{"compound": "SiO₂(101) (α-cristobalite, 4.9 single silanols/nm²)", "system": "band of the O-H stretch of hydrogen-bonded OH bonded to Si (one mode per cell) at the reacting site before the step O-HfCl3* + MeOH → O-HfCl2(OMe)* + HCl (earlier: HfCl4 binds at O-H and loses Cl as HCl), computational cell 1.6 nm² in area", "method": "DFT (PBEsol)", "remark": "such values missed their lab check in r2SCAN+rVV10", "ν̃_harm [cm-1]": 3441}
{"compound": "bare Mo(110)", "system": "band of the symmetric Mo-Si stretch of SiH bonded to three Mo (one mode per cell) at the reacting site before the step Cl* + SiH3* → SiH3Cl (earlier: SiH3Cl dissociates at its bond to Cl), 1.1 nm² cell", "method": "rev-vdW-DF2", "remark": "such values missed their lab check in r2SCAN+rVV10", "ν̃_harm [cm-1]": 357}
{"compound": "Si(100)-(2×1) with the dangling bond of each dimer atom saturated by H", "system": "band of the antisymmetric deformation of CH3 bonded to C (12 modes per cell) at the reacting site after the step Si-H* + Mo(NtBu)2(NMe2)2 → Si-Mo(NtBu)2(NMe2)* + HNMe2, computational cell 1.2 nm² in area", "method": "DFT (PBEsol)", "remark": "the product may have lower forms", "intensity-weighted mean harmonic frequency [cm-1]": 1411}
{"compound": "Si₃N₄ (amorphous, surface NH₂: 4.3 nm⁻², surface NH: 4.3 nm⁻²)", "system": "band of the Hf-Cl stretch of Cl bonded to Hf (mixed with the Hf-N stretch of NH2 bonded to Hf and Si; one mode per cell) at the reacting site after the step N-H* + HfCl4 → N-HfCl3* + HCl, computational cell 1.2 nm² in area", "method": "r²SCAN+rVV10", "remark": "such values missed their lab check in r2SCAN+rVV10; one small patch, and a learned potential made the glass; the product may have lower forms; less sure, as it couples to atoms that were held", "ν̃_harm [cm-1]": 373}
{"compound": "hydroxylated m-HfO₂(1̄11) (2.3 terminal OH and 2.3 μ-OH per nm²)", "system": "band of the bend of OH bonded to Hf (one mode per cell) at the reacting site before the step O-H* + Si(nPr)Cl3 → O-Si(nPr)Cl2* + HCl, computational cell 1.3 nm² in area", "method": "rev-vdW-DF2", "remark": "such values missed their lab check in r2SCAN+rVV10", "ν̃_harm [cm-1]": 682}
{"compound": "AlN(101̄0) slab with a single H adsorbed on every top-layer N and a single NH₂ on every top-layer Al", "system": "band of the symmetric Si-C stretch of CH3 bonded to Si (mixed with the Al-N stretch of NH bonded to Al and Si; Si-N stretch of NH bonded to Al and Si; the lower in wavenumber of 2 such; one mode per cell) at the reacting site after the step N-H* + SiMe3(NMe2) → N-SiMe3* + HNMe2, computational cell 0.9 nm² in area", "method": "r²SCAN+rVV10", "remark": "the product may have lower forms; less sure, as it couples to atoms that were held", "ν̃_harm [cm-1]": 555}
{"compound": "a-InGaZnO₄ with 6.9 surface OH sites per nm²", "system": "band of the twist of SiH2 bonded to N and O (one mode per cell) at the reacting site before the step O-H* + O-SiH2(NEt2)* → (O)2SiH2* + HNEt2 (earlier: SiH2(NEt2)2 binds at O-H and loses NEt2 as HNEt2), computational cell 1.2 nm² in area", "method": "rev-vdW-DF2", "remark": "such values missed their lab check in r2SCAN+rVV10; one small patch, and a learned potential made the glass", "ν̃_harm [cm-1]": 809}
{"compound": "hydroxylated α-Al₂O₃(0001) surface with 15.3 bridging OH groups per nm²", "system": "band of the O-H stretch of weakly hydrogen-bonded OH bonded to two Al (3 modes per cell) at the reacting site after the step O-H* + HfI4 → O-HfI3* + HI, computational cell 1.4 nm² in area", "method": "rev-vdW-DF2", "remark": "such values missed their lab check in r2SCAN+rVV10; the product may have lower forms", "intensity-weighted mean harmonic frequency [cm-1]": 3600}